Computed values

SnSi2Ge3 in I-4m2, no. 119 (+1% biaxial strain in the (001) plane) was studied in DFT (LDA), where its lowest zone-centre optic mode frequency (negative when imaginary) equals 67.36 cm⁻¹.